| Formula | Symmetry | Case | Functional | Remark | Surface energy [J m-2] |
|---|---|---|---|---|---|
| Li2Rh3Sn (10-13) | #164 | - | r2SCAN+rVV10 | - | 1.9 |
| Ba10Ga4O (211) | #23 | - | r2SCAN+rVV10 | perhaps lowered by a distortion | 0.4 |
| CsPt2Al2 (11-23) | #166 | - | r2SCAN+rVV10 | - | 0.4 |
| YAgZrF8 | C2/c | (001) surface | r²SCAN | - | 0.5 |
| Ge2MoO6 (310) | #15 | - | r2SCAN+U | - | 0.8 |
| LiAl5Te8 (001) | #5 | - | r2SCAN+rVV10 | - | 0.5 |
| MgZnS2 | Pna21 | (110) surface | r²SCAN | - | 0.5 |
| LiHf2ZrSe6 (0001) | #162 | - | r²SCAN | - | 0.2 |
| ordered TiFe2Ge0.5Si0.5 (001) | #123 | treated as non-magnetic | PBEsol | may be polar | 3.2 |
| Y4GeS4 (001) | #12 | - | r²SCAN | - | 0.5 |
| Na3Sr2TaO6 (113) | #70 | - | r²SCAN | - | 0.8 |
| Cu2W4O13 | P-1 | (10-1) surface | r²SCAN | - | 0.4 |
| CoBe12 (110) | #139 | treated as non-magnetic | r²SCAN | - | 1.7 |
| MnFe4Si3 (010) | #38 | - | r²SCAN | - | 2.1 |
| Pd5B2 | C2/c | (11-1) surface | r²SCAN | - | 1.6 |
| Ta2O5 (110) | #12 | - | r²SCAN | perhaps lowered by a distortion | 0.7 |